{"formula": "wurtzite ZnO with Mg on 50% of the cation sites", "case": "(0001) film at 0% biaxial strain, one quasi-random Zn24Mg24O48 cell, single domain", "xc": "r2SCAN", "remark": "the same calculation in r2SCAN+rVV10 missed its lab check", "d33,eff of a clamped film along the film normal [pm/V]": 8.09}
{"formula": "isolated Ar⁰–Sr⁰ atom pair", "case": "ΔE = E_pair − ΣE_atom, lowest electronic state identified", "xc": "scalar-relativistic r²SCAN", "remark": "not checked against measurements", "V(r = 2 Å) [eV]": 4.680, "V(r = 2.2 Å) [eV]": 2.360, "V(r = 2.4 Å) [eV]": 1.224, "V(r = 2.6 Å) [eV]": 0.677, "V(r = 2.8 Å) [eV]": 0.409, "V(r = 3 Å) [eV]": 0.269}
{"formula": "SiGe (F-43m) with B on 0.926% of the Si sites (2.2×10²⁰ cm⁻³)", "case": "ordered alloy, periodic array of neutral dopants, at the undoped r2SCAN lattice, no spin-orbit coupling", "xc": "TASK on r²SCAN geometries", "remark": "not checked against measurements", "EV − EF (undoped host with the same number of holes in jellium) [eV]": 0.153}
{"formula": "O interstitial in an electrode/dielectric/electrode stack of amorphous Al2O3 between TiN(001)", "case": "2.0 Å from the terminating plane of the electrode at interface 2, density per area 8.6×10¹³ cm⁻²", "xc": "r2SCAN", "remark": "one site in one model", "number of electrons transferred from the defect to the electrode (Bader)": -1.23, "nearest-neighbor distance of the O atom, to Al [Å]": 1.81, "Bader effective charge of the O atom (negative = electrons gained) [e]": -1.50}
{"formula": "amorphous oxide with a metal composition of In:Ga:Zn = 3:1:2", "case": "Ga atom (bonded to 4 O; 2.92 Å from the defect) at interstitial H (charge -1; as a hydroxyl; nearest metals In at 2.7 Å, In at 2.8 Å, In at 2.8 Å, Ga at 2.9 Å and Zn at 3.3 Å)", "xc": "LAK on r²SCAN geometries", "remark": "such values missed their lab check; a learned potential made the glass; it may ionize in a larger cell; metals trap two of the electrons, and in HSE06 such forms are almost never as stable as charge +1", "⁷¹Ga quadrupolar coupling constant C_Q [MHz]": 9.4}
{"formula": "SiH2F2_ads → SiHF2_ads + H_ads on silicon-terminated tetragonal WSi2(112)", "xc": "optB88-vdW//rev-vdW-DF2", "remark": "the same calculation in rev-vdW-DF2 missed its lab check", "Ea from the adsorbed reactant [eV]": 0.51, "ETS relative to the gas-phase reactant [eV]": 0.20}
{"formula": "amorphous InGaO_x (In/Ga = 3/1)", "case": "O atom (bonded to 3 In at 2.13 to 2.20 Å), quenched structure 4, no defects", "xc": "r2SCAN", "remark": "such values missed their lab check; a learned potential made the glass", "¹⁷O quadrupolar coupling constant C_Q [MHz]": -3.49, "asymmetry parameter of the nuclear quadrupole interaction": 0.73}
{"formula": "gaseous Si(vinyl)Cl", "case": "name: chloro(vinyl)silicon", "xc": "ωB97X-D3(BJ)", "Si–C interatomic distance (central atom to ligand) [Å]": 1.865, "Si–Cl distance [Å]": 2.088, "C–Si–Cl interatomic angle [°]": 99}
{"formula": "amorphous InGaO_x (In/Ga = 1/5)", "case": "O atom (bonded to 3 Ga at 1.85 to 1.98 Å) (the lower in coupling of 2 such), quenched structure 1, no defects", "xc": "HSE06 on r²SCAN geometries", "remark": "such values missed their lab check; a learned potential made the glass", "¹⁷O quadrupolar coupling constant C_Q [MHz]": 5.07}
{"formula": "am-InGaZnO4", "case": "Ga atom (bonded to 4 O; 3.16 Å from the defect) at an O vacancy holding one H (charge +1; as H on metal; the missing O was bonded to 3 In and 1 Ga; nearest metals In at 1.9 Å, In at 2.1 Å, Ga at 2.4 Å, In at 2.4 Å and Ga at 3.3 Å)", "xc": "r2SCAN", "remark": "not checked against measurements; a learned potential made the glass; includes a lasting rearrangement of the glass; without the cell's charged background, about 0.2 eV higher per unit of positive charge; with the core hole its sign may differ", "initial-state Ga 1s core-level shift (CLS) from the mean Ga binding energy in the defect-free film [eV]": 0.15, "defect-induced initial-state shift in the Ga 1s binding energy of the same atom [eV]": 0.33}
{"formula": "bixbyite In2O3", "sg": "Ia-3", "case": "Hf on In's site, C2-symmetric In site, charge +1", "xc": "r2SCAN", "off-centre shift of hafnium relative to the lattice site [Å]": 0.01}
{"formula": "Sc–O bond cleavage in Sc(OH)F(H2O)-OSc(OH)2(H2O) (a cluster model of Sc2O3) by HF in aqueous solution", "case": "pathway with the entering group first bound to the metal, at 1 M etchant with 3 more explicit waters", "xc": "PBE0-D3(BJ)/SMD//B3LYP-D4", "remark": "this method missed its lab check; the metal has fewer neighbors than in many solids, so may react far more easily than its film; the metal may hold too few waters; ωB97M-V's barriers on metals are below measured ones; forms with a further bridge, which can be much lower, were left out", "Δ‡G at 25 °C (greatest increase from the reactants or any preceding local minimum) [kJ mol⁻¹]": 45.6, "log₁₀(k_TST/s⁻¹) per bond (25 °C, [etchant] = 1 M)": 4.8}
{"formula": "reaction Ti(N(CH3)2)2Cp(NH)* → Ti(N(CH3)2)Cp(NH)* + N(CH3)2* on N/Ti-terminated TiN(100)", "xc": "rev-vdW-DF2", "stretched Ti-N bond length in the TS geometry (bond breaking) [Å]": 2.72, "imaginary frequency of the transition state (magnitude, rigid slab) [cm-1]": 77, "net Bader charge on the adsorbate in the activated complex [e]": -0.83, "zero-point energy correction to the forward activation energy [eV]": 0.01}
{"formula": "amorphous Si2N2O (1.7 NH2/nm², 3.4 OH/nm², 3.4 NH/nm²)", "case": "Si3H8 adsorbed, lateral cell area: 1.18 nm²", "xc": "rev-vdW-DF2//r²SCAN+rVV10", "remark": "not checked against measurements; one patch of a glass that a learned potential made; the slab has a lower form", "adsorption energy of the intact molecule, negative when bound [eV]": -0.52}
{"formula": "fcc Rh(111) leads across roughly 10 Å of liquid-quenched TaN", "case": "lowest-energy of 3 small cells, bottom to top, close-packed rows parallel, twin-related leads", "xc": "r2SCAN", "remark": "a learned potential made the glass; the film is partly ordered", "average Bader charge per N atom in the interlayer [e]": -1.66, "average Bader charge per Ta atom in the interlayer [e]": 1.93}
{"formula": "the aqueous cleavage of the Ga-As bond of Ga(OH)2(H2O)-AsH2 (a cluster model of GaAs) by water", "case": "2 further explicit waters, in pure water, hydrolysis", "xc": "PBE0-D3(BJ)/SMD//B3LYP-D4", "remark": "this method missed its lab check; the metal has fewer neighbors than in many solids, so may react far more easily than its film; the metal may hold too few waters; ωB97M-V's barriers on metals are below measured ones", "Δ‡G at 25 °C (greatest increase from the reactants or any preceding local minimum) [kJ mol⁻¹]": 69.3, "base-10 logarithm of the per-bond Eyring rate (s⁻¹) in neat water at 25 °C": 0.6}
{"formula": "N on O's site in amorphous In-Ga-Zn oxide (In:Ga:Zn = 1:1:4)", "case": "at an O site originally bonded to Zn at 1.91 Å, Zn at 1.95 Å, Zn at 1.96 Å, In at 2.18 Å", "xc": "HISS", "remark": "a learned potential made the glass; not checked against measurements, and a related check on crystals missed; one site in one model", "ΔE_rxn of O vacancy filling (½N2 reference, charge 0 → -1, EF = EC, negative when favored) [eV]": 0.22, "ΔE_rxn of O vacancy filling (½N2 reference, charge +2 → -1, EF = EC, negative when favored) [eV]": -0.67}
{"formula": "cubic O3Y2", "case": "O vacancy, charge +1, spin 1/2, about C1 symmetry, nucleus: O with 4 Y at 2.24 to 2.34 Å, 4.54 Å from the atom with the most spin", "xc": "PBEsol on HSE06 geometries", "isotropic part of the ¹⁷O hyperfine tensor [MHz]": -7.57, "¹⁷O axial hyperfine parameter b with A∥ = a + 2b [MHz]": -1.92, "¹⁷O CQ [MHz]": 0.62, "site spin magnetisation (Voronoi-cell integration) [electrons]": 0.032}
{"formula": "O2Ru", "sg": "P42/mnm, #136", "case": "V_O–H complex, H with 3 Ru and 1 O neighbors, including O vacancy formation, chemical potentials from gaseous H2 for H and the pure element for O", "xc": "r2SCAN", "remark": "not checked against measurements; run without spin, though r2SCAN would give the crystal moments", "solution energy without ZPE correction [eV]": 2.60, "dissolution energy including zero-point vibrational energy [eV]": 2.65}
{"formula": "β-N4Si3", "case": "complex formed by a N vacancy and an O-for-N substitution, charge -1, Cs symmetry, atom: the defect's O, with 2 Si as neighbours", "xc": "PBEsol at r²SCAN's lattice", "Einstein wavenumber ν̃_E in the stiffest direction with the remaining atoms held fixed [cm-1]": 830}
{"formula": "interstitial H at the coincidence interface of C54 TiSi2(001) with two sheets of graphene", "case": "one solute atom per 0.59 nm², matched at 1:4 surface cells, rotated by 0.1°, graphene strained by -2.8% and -3.4%, with a the shortest axis and c the longest", "xc": "r²SCAN+rVV10", "remark": "not checked against measurements; an idealized interface, with no sites tried inside the graphene", "E_seg,FS (interstitial site in bulk TiSi2, solute on the TiSi2 fracture surface, negative if favourable) [eV]": -0.90}
{"formula": "gas-phase reaction Al(CH3CH(CH2)CH3)2Cl → AlH(CH3CH(CH2)CH3)Cl + CH3C(CH2)CH3", "xc": "CCSD(T)//PBE0-D3(BJ)", "remark": "the same calculation in ωB97M-V missed its lab check on main-group barriers", "activation enthalpy at 298 K (one step) [kJ mol⁻¹]": 116.2}
{"formula": "vapor-phase conversion of BCl3 and Si2H6 into BHCl2 and SiH3SiH2Cl by exchange of ligands", "xc": "PW6B95-D3(BJ)//ωB97X-D3(BJ)", "remark": "not checked against measurements", "enthalpy of the singlet transition state relative to the separated reactants at 298 K [kJ mol⁻¹]": 86.9}
{"formula": "thermal ALD of CuAl2 on Al-terminated θ-CuAl2(001) from Cu(P(CH3)3)(acac), then Al(N(CH3)2)3, then H2", "case": "doses: 10 Pa for 2 s then 100 Pa for 10 s then 100 Pa for 10 s, with 5 s purges, acac: acetylacetonate", "xc": "a mean-field microkinetic model on RPBE//rev-vdW-DF2 (worse than guessing on published processes)", "remark": "this model missed its lab check; the precursor already loosens a ligand as it lands; the model has no sink for the precursor's carbon, so any that stays limits growth; saturation is unsure, as dense layers rebuild the surface; no growth of CuAl2, with solid Al2O3 favoured; that may be false, as this functional puts deposition too far uphill", "net Al deposition per ALD cycle at 300 °C [atoms/nm²]": 0.00, "net Cu deposition per ALD cycle at 300 °C [atoms/nm²]": 0.00, "net Al deposition per ALD cycle at 400 °C [atoms/nm²]": 0.00, "net Cu deposition per ALD cycle at 400 °C [atoms/nm²]": 0.00}
{"formula": "the reactant complex of the gas-phase ligand exchange MoH2Cp2 + AlI3 → MoHCp2I + AlHI2", "case": "singlet", "xc": "ωB97X-D3(BJ)", "entropy change from the isolated reactants at 298 K and 1 bar [J/(mol K)]": -185.5, "r_Mo–Al (extra reactant–reactant bond) [Å]": 2.75, "Mayer bond order of the additional Mo–Al bond between the two reactants": 0.53, "r_H–Al (extra reactant–reactant bond) [Å]": 2.00, "Mayer bond order of the additional H–Al bond between the two reactants": 0.24, "net Hirshfeld charge on the first reactant moiety [e]": 0.49}
{"formula": "amorphous InZnO_x (In/Zn = 1/3)", "case": "O atom (bonded to 1 In and 3 Zn; 3.06 Å from the defect) at an O vacancy (charge 0; the missing O was bonded to 3 In and 1 Zn; nearest metals In at 2.0 Å, In at 2.0 Å, In at 2.7 Å, Zn at 2.7 Å and Zn at 2.9 Å)", "xc": "LAK on r²SCAN geometries", "remark": "such values missed their lab check; a learned potential made the glass; it may ionize in a larger cell; the sign means little, as η is near 1", "¹⁷O quadrupolar coupling constant C_Q [MHz]": -3.05}
{"formula": "*AlI3 + *CoCl2 → *AlClI3 + *CoCl on the mixed Al/Co-terminated CoAl(110) surface", "xc": "harmonic transition-state theory on rev-vdW-DF2", "remark": "this method missed its lab check on barriers; the program warned about an electronic state; close to its periodic image, so may depend on the cell's size; only an estimate, as no saddle converged", "log10 of the reverse rate constant in s⁻¹ at 300 °C, per site at unit coverages": 12.2}
{"formula": "Cu(C2H5)* + H* → Cu* + C2H6* on Cu(111)", "xc": "r²SCAN+rVV10//rev-vdW-DF2", "remark": "the same calculation in rev-vdW-DF2 missed its lab check; the saddle is only one stage's, and another may be higher; DFT didn't follow the whole path", "barrier height from the separately adsorbed reactants [eV]": 0.74}
{"formula": "amorphous In-Ga-Zn oxide (In:Ga:Zn = 2:1:1)", "case": "O atom (bonded to 2 In and 1 Ga at 1.82 to 2.13 Å), defect-free, quenched sample 5", "xc": "r2SCAN", "remark": "such values missed their lab check; a learned potential made the glass", "¹⁷O quadrupolar coupling constant C_Q [MHz]": 4.99, "asymmetry parameter of the nuclear quadrupole interaction": 0.80}
{"formula": "amorphous InZnO_x (In/Zn = 2/1)", "case": "O atom (bonded to 4 In; 3.35 Å from the defect) at interstitial H (charge -1; as H on metal; nearest metals In at 1.9 Å, In at 1.9 Å, In at 3.0 Å, In at 3.1 Å and In at 3.4 Å)", "xc": "LAK on r²SCAN geometries", "remark": "such values missed their lab check; a learned potential made the glass; the structure isn't a minimum in HSE06; usually not the lowest form at this charge", "¹⁷O quadrupolar coupling constant C_Q [MHz]": -1.50}
{"formula": "gaseous Pd(C5Me5)2", "xc": "PBE0-D3(BJ)", "remark": "a ground state's spin is unsure", "permanent electric dipole moment [D]": 0.00, "highest occupied molecular orbital (HOMO) energy [eV]": -4.26, "calculated E_LUMO − E_HOMO [eV]": 2.93, "vibrational zero-point energy [kJ mol⁻¹]": 1161.0, "standard molar entropy at 298 K [J/(mol K)]": 711, "harmonic vibrational frequency of the most intense IR band [cm-1]": 3025}
{"formula": "lithium interstitial in amorphous ZrO2", "case": "in the +1 charge state, mean over the most stable site of each cell", "xc": "r2SCAN", "remark": "a learned potential made the glass", "q_Bader(Li) [e]": 0.91, "total spin moment M_tot [Bohr magnetons]": 0}